DFT results

When Ti6ZnSb (P-6m2) is calculated with DFT (r2SCAN), the field gradient Vzz (Zn) is 0.45 ×10²¹ V/m², the field gradient's asymmetry (Zn) is 0.08, the quadrupole coupling size (Zn) is 1.32 MHz, the highest NQR line (Zn) is 0.397 MHz, the field gradient Vzz (Sb) is -0.09 ×10²¹ V/m² and the field gradient's asymmetry (Sb) is 0.42.

When KYGa2I6 (R3) is calculated with r²SCAN+rVV10, the field gradient Vzz (K) is 0.20 ×10²¹ V/m², the field gradient's asymmetry (K) is 0.00, the quadrupole coupling size (K) is 0.292 MHz, the highest NQR line (K) is 0.146 MHz, the field gradient Vzz (Y) is -0.20 ×10²¹ V/m² and the field gradient's asymmetry (Y) is 0.00.

When Y2Rh2Zn (Immm) is calculated with DFT (r2SCAN), the field gradient Vzz (Y) is -5.12 ×10²¹ V/m², the field gradient's asymmetry (Y) is 0.56, the field gradient Vzz (Rh) is -13.1 ×10²¹ V/m², the field gradient's asymmetry (Rh) is 0.94, the field gradient Vzz (Zn) is 9.33 ×10²¹ V/m² and the field gradient's asymmetry (Zn) is 0.40.

We ran DFT (r2SCAN) on CuCo3Pd2Se8 (R3m) and found that its field gradient Vzz (Cu) is -0.86 ×10²¹ V/m², its field gradient's asymmetry (Cu) is 0.00, its quadrupole coupling size (Cu) is 4.55 MHz, its highest NQR line (Cu) is 2.28 MHz, its field gradient Vzz (Co) is -2.24 ×10²¹ V/m² and its field gradient's asymmetry (Co) is 0.34.

When ordered Hf0.5Zr0.5Ga (Amm2) is calculated with DFT (r2SCAN), the field gradient Vzz (Hf) is -5.15 ×10²¹ V/m², the field gradient's asymmetry (Hf) is 0.93, the quadrupole coupling size (Hf) is 420 MHz, the highest NQR line (Hf) is 81.5 MHz, the field gradient Vzz (Zr) is 1.89 ×10²¹ V/m² and the field gradient's asymmetry (Zr) is 0.61.

We ran DFT (r2SCAN) on RhPd14Cu (Amm2) and found that its field gradient Vzz (Rh) is 2.04 ×10²¹ V/m², its field gradient's asymmetry (Rh) is 0.85, its field gradient Vzz (Cu) is 1.72 ×10²¹ V/m², its field gradient's asymmetry (Cu) is 0.25, its quadrupole coupling size (Cu) is 9.17 MHz and its highest NQR line (Cu) is 4.63 MHz.

We ran DFT (r2SCAN) on Ni14CuGe (Amm2) and found that its field gradient Vzz (Cu) is 3.58 ×10²¹ V/m², its field gradient's asymmetry (Cu) is 0.46, its quadrupole coupling size (Cu) is 19.0 MHz, its highest NQR line (Cu) is 9.85 MHz, its field gradient Vzz (Ge) is 2.26 ×10²¹ V/m² and its field gradient's asymmetry (Ge) is 0.36.

When Tl3Co(NO2)6 (Fm-3) is calculated with r²SCAN+U, the field gradient Vzz (Co) is 0.00 ×10²¹ V/m², the field gradient Vzz (N) is -7.91 ×10²¹ V/m², the field gradient's asymmetry (N) is 0.26, the quadrupole coupling size (N) is 3.91 MHz, the highest NQR line (N) is 3.18 MHz and the field gradient Vzz (O) is -20.6 ×10²¹ V/m².

When ordered Rb0.5K0.5Au2As (I-4) is calculated with r²SCAN+rVV10, the field gradient Vzz (Rb) is 3.71 ×10²¹ V/m², the field gradient's asymmetry (Rb) is 0.00, the quadrupole coupling size (Rb) is 12.0 MHz, the highest NQR line (Rb) is 5.98 MHz, the field gradient Vzz (K) is 1.30 ×10²¹ V/m² and the field gradient's asymmetry (K) is 0.00.

We ran r²SCAN+rVV10 on BiSeBr (Pnma) and found that its field gradient Vzz (Bi) is -32.7 ×10²¹ V/m², its field gradient's asymmetry (Bi) is 0.21, its quadrupole coupling size (Bi) is 333 MHz, its highest NQR line (Bi) is 55.4 MHz, its field gradient Vzz (Se) is 8.64 ×10²¹ V/m² and its field gradient's asymmetry (Se) is 0.84.

We ran DFT (r2SCAN) on ScFeC (Cmmm) and found that its field gradient Vzz (Sc) is 6.19 ×10²¹ V/m², its field gradient's asymmetry (Sc) is 0.52, its quadrupole coupling size (Sc) is 32.9 MHz, its highest NQR line (Sc) is 6.86 MHz, its field gradient Vzz (Fe) is 4.71 ×10²¹ V/m² and its field gradient's asymmetry (Fe) is 0.74.

We ran r²SCAN+U on Cs3WCl2F6 (C2/m) and found that its field gradient Vzz (W) is -22.7 ×10²¹ V/m², its field gradient's asymmetry (W) is 0.00, its field gradient Vzz (Cl) is 1.18 ×10²¹ V/m², its field gradient's asymmetry (Cl) is 0.08, its quadrupole coupling size (Cl) is 2.33 MHz and its highest NQR line (Cl) is 1.17 MHz.

When PbCdZnF6 (P-31c) is calculated with DFT (r2SCAN), the field gradient Vzz (Pb) is -1.20 ×10²¹ V/m², the field gradient's asymmetry (Pb) is 0.00, the field gradient Vzz (Cd) is 4.97 ×10²¹ V/m², the field gradient's asymmetry (Cd) is 0.00, the field gradient Vzz (Zn) is 0.65 ×10²¹ V/m² and the field gradient's asymmetry (Zn) is 0.00.

When CaNi2GeAs (I4mm) is calculated with DFT (r2SCAN), the field gradient Vzz (As) is 11.5 ×10²¹ V/m², the field gradient's asymmetry (As) is 0.00, the quadrupole coupling size (As) is 86.2 MHz and the highest NQR line (As) is 43.1 MHz.

We ran r²SCAN+rVV10 on CsLiIn2Cl8 (R-3) and found that its field gradient Vzz (Cs) is 0.44 ×10²¹ V/m², its field gradient's asymmetry (Cs) is 0.00, its quadrupole coupling size (Cs) is 0.037 MHz, its highest NQR line (Cs) is 0.008 MHz, its field gradient Vzz (Li) is -0.006 ×10²¹ V/m² and its field gradient's asymmetry (Li) is 0.00.

We ran DFT (r2SCAN) on Ti3AgC (Cmcm) and found that its field gradient Vzz (Ag) is 5.85 ×10²¹ V/m², its field gradient's asymmetry (Ag) is 0.07, its field gradient Vzz (C) is 0.33 ×10²¹ V/m² and its field gradient's asymmetry (C) is 0.30.